DFT results

PBEsol predicts that tetragonal MnLaGe (space group P4/nmm) (+2% [001] uniaxial strain, lateral dimensions fixed) has a net magnetic moment of 0.6 μB per atom.
LDA gives rhombohedral CrNb3N4 (space group R-3m) (at the lattice parameters of Hf3CrN4) (remark: doubtful) a net magnetic moment of 0.3 μB per atom.
N12 gives orthorhombic Pt5Fe (space group Cmmm) (antiferromagnetic order between adjacent (001) planes) a net magnetic moment of 0.0 μB per atom.
r2SCAN predicts that monoclinic CdAu3Mn (space group P21/m) has a net magnetic moment of 0.9 μB per atom.
rSCAN gives cubic Ir3Fe (space group Pm-3m) (at the lattice parameters of UIr3) a net magnetic moment of 1.1 μB per atom.
r2SCAN predicts that orthorhombic VMg2O3 (space group Immm) (under uniaxial strain of -2% in the [010] direction) has a net magnetic moment of 0.0 μB per atom.
PBEsol gives orthorhombic NbCr2TiO8 (space group C222) (at the lattice parameters of TiV2NbO8) a net magnetic moment of 0.4 μB per atom.
r2SCAN0 gives alpha-oxygen (O) (biaxial ε_∥ = -3%, (100) plane) a net magnetic moment of 1.0 μB per atom.
HSE06 predicts that ZrNi7 (space group P-6m2) (on the lattice of NbNi7) has a net magnetic moment of 0.4 μB per atom.
rev-vdW-DF2 gives V3Se2Te4 (space group P3m1) a net magnetic moment of 0.3 μB per atom.
BLYP predicts that trigonal Co3Fe2 (space group P3m1) has a net magnetic moment of 1.8 μB per atom.
PBEsol gives Fe4Co2PtNi3 (space group Amm2) a net magnetic moment of 1.6 μB per atom.
r2SCAN-L predicts that tetragonal PdPt6Fe (space group P4/mmm) has a net magnetic moment of 0.6 μB per atom.
LDA predicts that MnRhAsO (space group Pmmn) (spins 90° spiral) has a net magnetic moment of 0.0 μB per atom.
PBEsol predicts that tetragonal ZnPt2Fe (space group P4/mmm) (biaxial ε_∥ = +1.2%, (001) plane) has a net magnetic moment of 0.9 μB per atom.
r2SCAN predicts that monoclinic V2LaO6 (space group C2/m) (biaxial ε_∥ = +3%, (010) plane) has a net magnetic moment of 0.1 μB per atom.
PBEsol+SOC gives orthorhombic Co7Fe (space group Pmmm) a net magnetic moment of 1.7 μB per atom.
r2SCAN+rVV10 predicts that orthorhombic Ga3Co4V (space group Cmcm) has a net magnetic moment of 0.3 μB per atom.
PBEsol predicts that Li2PbMnCl6 (space group P-1) (spins parallel) has a net magnetic moment of 0.5 μB per atom.
PBEsol predicts that cubic FeMn2As (space group F-43m) (biaxial ε_∥ = +1%, (110) plane) has a net magnetic moment of 0.8 μB per atom.
rSCAN predicts that cubic Ti2V2O7 (space group Fd-3m) has a net magnetic moment of 0.4 μB per atom.
rVV10 predicts that MoCo3 (space group P-6m2) has a net magnetic moment of 1.0 μB per atom.
r2SCAN gives tetragonal Ni4In3Co (space group P4/mmm) a net magnetic moment of 0.3 μB per atom.
PBEsol predicts that monoclinic Co6FeHf2 (space group C2/m) (biaxial ε_∥ = +2%, (010) plane) has a net magnetic moment of 0.9 μB per atom.
HSE06 predicts that cubic cobalt(III) oxide (Co2O3) (space group Ia-3) (at the lattice parameters of Mn2O3) has a net magnetic moment of 0.6 μB per atom.
HISS predicts that cubic RhFeReGe (space group F-43m) has a net magnetic moment of 1.0 μB per atom.
LDA predicts that trigonal Cr2FeSrO8 (space group P-3m1) (under uniaxial strain of -1% in the [11-20] direction) has a net magnetic moment of 0.3 μB per atom.
rev-vdW-DF2 predicts that monoclinic GaFeI6 (space group Cm) (at a pressure of 1 GPa) has a net magnetic moment of 0.6 μB per atom.
LDA predicts that tetragonal Au8Cr (space group I4/mmm) has a net magnetic moment of 0.5 μB per atom.
LDA gives tetragonal Au2UB2C (space group I4/mmm) a net magnetic moment of 0.0 μB per atom.
PBEsol gives tetragonal iron(II) niobate (FeNb2O6) (space group P42/mnm) a net magnetic moment of 0.4 μB per atom.
r2SCAN+rVV10 gives Ag5Mn2Sb (space group I4mm) a net magnetic moment of 0.0 μB per atom.